Calculated properties

Pt5Cu (space group Cmmm, orthorhombic) by MACE-MPA-0 (machine-learned potential) (remark: without LO-TO splitting) → top optical phonon 182 cm-1
V4NiZn (space group P4/mmm, tetragonal) by PET-OMat-S (machine-learned potential) (remark: without LO-TO splitting) → top optical phonon 282 cm-1